Crystal  Case  Functional  Remark  Result
amorphous HfO2 with 6.7 OH/nm²  reaction O-[C3H9Si]* + GaMe3 → O-GaMe2* + [C3H9Si]Me (GaMe3 = trimethylgallium) at a full inhibitor layer of (dimethylamino)trimethylsilane (bound by SiMe3(NMe2) + H* → SiC3H9* + C2H7N; 2.5 per nm²), in-plane cell area 1.19 nm²  ωB97M-V//r2SCAN+rVV10  not checked against measurements; one patch of a glass that a learned potential made  TS energy relative to separated reactants 1.66 eV; activation energy from the adsorbed state 2.57 eV; adsorbed-product state energy with respect to the isolated reactants -0.31 eV; ΔEr for non-interacting reactants going to non-interacting products 0.23 eV
NH2-terminated α-cristobalite SiO2(101) (4.9 NH2/nm²)  reaction N-H* + RuCp2 → N-Ru(C5H5)* + CpH (RuCp2 = bis(cyclopentadienyl)ruthenium), surface cell area 1.63 nm², p = 10 Pa  transition-state theory on r2SCAN+rVV10  this method missed its lab check on sticking probabilities; a higher saddle may lie on the way; the slab has a lower form; the surface is metastable, as it has a lower form  log10 of the net turnover frequency in s⁻¹ at 150 °C, neglecting competing reactions -21.9; log10 of the net turnover frequency in s⁻¹ at 250 °C, neglecting competing reactions -16.9; log10 of the net turnover frequency in s⁻¹ at 350 °C, neglecting competing reactions -13.9; log10 of the net turnover frequency in s⁻¹ at 450 °C, neglecting competing reactions -11.9
bare Cu(111)  reaction HfCp2Me2 → HfC11H13* + CH3* (HfCp2Me2 = bis(cyclopentadienyl)dimethylhafnium) at a full inhibitor layer of 3-hexyne (bound by hexyne → C6H9* + ½ H2; 2.7 per nm²), 1.48 nm² cell, gas at 10 Pa  transition-state theory on optB88-vdW//r2SCAN+rVV10  not checked against measurements; a higher saddle may lie on the way; a surface atom is drawn up, over an unknown barrier; an unconfirmed saddle; the product can fall back, so it assumes a further step that takes 1 s; with estimated vibrations  log10 of the net turnover frequency in s⁻¹ at 150 °C, neglecting competing reactions -40.2; log10 of the net turnover frequency in s⁻¹ at 250 °C, neglecting competing reactions -35.2; log10 of the net turnover frequency in s⁻¹ at 350 °C, neglecting competing reactions -31.8
clean (110) surface of tungsten  reaction Mo(MeCp)(CO)2(NO) → O* + C8H7MoNO2* (Mo(MeCp)(CO)2(NO) = dicarbonyl(methylcyclopentadienyl)(nitrosyl)molybdenum) at a full inhibitor layer of butanethiol (bound by BuSH → C4H9S* + ½ H2; 6.1 per nm²), less one molecule per cell,, surface cell area 1.48 nm², p = 10 Pa  transition-state theory on optB88-vdW//r2SCAN+rVV10  not checked against measurements; from a constrained structure, not a true saddle; the inhibitors move aside, over an unknown barrier; the reference layer relaxed to a lower form; the top may be a constrained point on the way into the layer; with estimated vibrations  lg(k/s⁻¹) for the reaction starting from the adsorbed state, 250 °C -7.9
clean (100)-oriented TiN surface  trimethylgallium adsorbed on a full inhibitor layer of butanethiol (bound by BuSH → C4H9S* + ½ H2; 5.6 per nm²), less one molecule per cell,, in-plane cell area 1.78 nm²  r2SCAN+rVV10  not checked against measurements; the reference layer relaxed to a lower form  E_ads of the molecule (negative = bound) -0.42 eV
clean (0001) surface of ruthenium  reaction Ir(MeCp)(chd) → C12H14Ir* + H* (by C-H scission; Ir(MeCp)(chd) = (1,3-cyclohexadiene)(methylcyclopentadienyl)iridium), in-plane cell area 1.01 nm²  r2SCAN+rVV10  crowded by its periodic images  atoms-in-molecules (AIM) charge of the reacting C atom at the transition state -0.28 e; atoms-in-molecules (AIM) charge of the reacting H atom at the transition state -0.04 e
Si(100)-(2×1), with one OH and one H on each dimer, and every OH on the same side of the row  reaction Ru(dmbd)(CO)3 → Ru(dmbd)(CO)2* + CO (Ru(dmbd)(CO)3 = tricarbonyl(2,3-dimethylbutadiene)ruthenium), 1.18 nm² cell, gas at 10 Pa  transition-state theory on r2SCAN+rVV10  this method missed its lab check on sticking probabilities; with estimated vibrations  activation energy for reaction out of the adsorbed state from the Arrhenius equation at 250 °C 1.69 eV; log10(A / s⁻¹) for the reaction from the adsorbed state at 250 °C 13.2; lg(k/s⁻¹) for the reaction starting from the adsorbed state, 250 °C -3.1; log10(k_rev/s⁻¹) at 250 °C 10.5; log10 of the reactive sticking coefficient at 250 °C -15.6
Al2O3 (amorphous, bare surface)  reaction [C6H6N]* + HfCl4 → Cl* + [C6H6N]HfCl3 at a full inhibitor layer of aniline (bound by aniline → C6H6N* + H*; 2.7 per nm²), less one molecule per cell,, in-plane cell area 1.11 nm²  r2SCAN+rVV10  not checked against measurements; from a constrained structure, not a true saddle; one patch of a glass that a learned potential made; the products lie above the transition state  TS energy relative to separated reactants -0.18 eV
F/NH-terminated amorphous Si3N4 (4.3 F nm⁻², 4.3 NH nm⁻²)  reaction N-H* + Ru(PhEt)(Et-chd) → N-Ru(Et-chd)(PhEt·H)* (Ru(PhEt)(Et-chd) = (1-ethyl-1,4-cyclohexadiene)(ethylbenzene)ruthenium), surface cell area 1.16 nm², p = 10 Pa  transition-state theory on r2SCAN+rVV10  this method missed its lab check on sticking probabilities; a higher saddle may lie on the way; a lower path may exist; crowded by its periodic images; its edge-sharing tetrahedra may be unusually reactive; one patch of a glass that a learned potential made; the product can fall back, so it assumes a further step that takes 1 s; the slab has a lower form; with estimated vibrations  log10 of the net turnover frequency in s⁻¹ at 150 °C, neglecting competing reactions -17.5; log10 of the net turnover frequency in s⁻¹ at 250 °C, neglecting competing reactions -16.2; log10 of the net turnover frequency in s⁻¹ at 350 °C, neglecting competing reactions -16.2; log10 of the net turnover frequency in s⁻¹ at 450 °C, neglecting competing reactions -16.1
Mo native oxide, modeled as a-MoO3 with 4.1 OH/nm²  bis(ethylcyclopentadienyl)ruthenium adsorbed on a full inhibitor layer of pyridine (bound by pyridine → C5H4N* + H*; 2.0 per nm²), in-plane cell area 1.46 nm²  r2SCAN+rVV10  a structure isn't fully relaxed; one patch of a glass that a learned potential made  minimum interatomic distance between Ru of the adsorbed molecule and H of the substrate surface 2.50 Å; z(Ru, precursor) − z(top heavy atom, undisturbed layer) -0.1 Å; total Bader charge of the adsorbed molecule 0.07 e
bare Mo(110)  reaction MoO2Cl2 → MoOCl2* + O* at a full inhibitor layer of hexanethiol (bound by HexSH → C6H13S* + ½ H2; 5.9 per nm²), less one molecule per cell,, 1.54 nm² cell  optB88-vdW//r2SCAN+rVV10  not checked against measurements; the inhibitors move aside, over an unknown barrier; the reference layer relaxed to a lower form  adsorbed-product state energy with respect to the isolated reactants -3.67 eV